DFT results

NbRhCoGa [I-4m2], neutral Nb-on-Rh antisite (Nb_Rh), 32-atom cell by PBEsol => N(E) within ~0.4 eV of EF 0.635 states/eV per atom
BaMnP₂Se₈(11-20) surface [P-3], 9.1 Å film by r²SCAN+rVV10 (remark: doubtful: it includes the strain energy of another functional's geometry) => surface energy 0.32 J/m^2
PuBr₃ [Cmcm] by OFR2 => net magnetization 1.25 μ_B/atom
ScBr₃ [R-3] by r²SCAN+D3(BJ) => lattice constant a 6.668 angstrom, unit cell dimension c 18.82 angstrom, ρ 3.914 g/cm^3, avg. NN distance rNN 2.646 angstrom, mean interlayer distance 6.272 angstrom; vs expt.: a = 6.656, c = 18.803 Å (BiI3 type), density 3.91 g/cm³ (293 K)
Mg₃Cd₃SSe₅ [Cm], Hg dopant on a Cd site (Hg_Cd) (site 2 of 3), 1 in 9 by mBJ => computed largest gap near EF 2.555 eV, computed E_gap (HOMO-LUMO) 2.555 eV
Pb₂HfRuO₆ [I4/m] by PBEsol => ΔHf -1.79 eV/atom
MgSc₄PdCu₂ [R-3m], Au dopant on a Pd site (Au_Pd), 1 in 4 by r²SCAN-L (remark: doubtful: it includes the strain energy of another functional's geometry) => substitution energy E_sub 0.12 eV
alpha-UCdO₄, Ag dopant on a Cd site (Ag_Cd), 1 in 4 by HSE06 (remark: doubtful: it includes the strain energy of another functional's geometry) => substitution energy E_sub 2.93 eV
Cu₈Al [I4/mmm] by r²SCAN+D3(BJ)-ATM => volume 11.6 Å³ per atom
SrMg₃Cu(001) surface [P2₁/m], 13.7 Å film by HSE06 => computed energy gap 0.00 eV
CaMoO₄ [I4₁/amd], neutral Mo vacancy (V_Mo), 48-atom cell by r²SCAN+rVV10 => net spin magnetisation per cell 6 μ_B, largest atomic spin magnetic moment 1.412 μ_B
BaAg₂InSn [Imm2] by SG4 => N(E) within ~0.2 eV of EF 0.444 states/eV per atom
Ru₂Ir₂Co [R3m] by PBEsol => bulk modulus B 329 GPa
CdZn₄SeTe₄(11-20) surface [R3m], 8.6 Å film by PBEsol => surface energy 0.27 J/m^2
HoCuAs₂(100) surface [P4/nmm], 3.9 Å film by PBEsol => surface energy 1.07 J/m^2
ordered Rb₀.₅K₀.₅N₂(010) surface [C2/m], 8.9 Å film by LDA => N(E) within ~0.2 eV of EF 0.715 states/eV per atom
LaNdAl₂O₂Se₄ [Cm] by revM11 => net magnetization 0.30 μ_B/atom
Ti₂AlC MAX phase by rMS-RPBEl => volume 14.0 Å³ per atom
PtPd₃(11-20) surface [P-6m2], 6.8 Å film by r²SCAN+D3(BJ)+SOC (remark: doubtful: it includes the strain energy of another functional's geometry) => surface energy 2.31 J/m^2
AgZn2GaS4 [I-42m], (100) surface, 5.5 Å film by HSE06 => conduction band minimum below the vacuum level 4.07 eV
inverse Heusler Mn₂CoGa [F-43m] by PBEsol (remark: doubtful) => volume 11.4 Å³ per atom
MgZrAl(10-10) surface [P-62m], 13.6 Å film by PET-OMat-S (machine-learned potential) => surface energy 1.40 J/m^2
ordered Sn₀.₃₁₂₅Ge₀.₃₇₅Si₀.₃₁₂₅ [P3m1] by r2SCAN => lattice constant a 4.138 angstrom, unit cell dimension c 27.47 angstrom
Na₃Ag₂AuC₆ [C2/m] by PET-OMat-S (machine-learned potential) => bulk modulus B 42 GPa